DFT results

crystal & functional & remark & activation barrier from the separately adsorbed reactants [eV] \\
\hline
the reaction CH2C(O)CHC(CH2)O* + O* → CH2C(O)CHC(CH)O* + OH* on Rh(100) & rev-vdW-DF2 & this method missed its lab check & 1.25 \\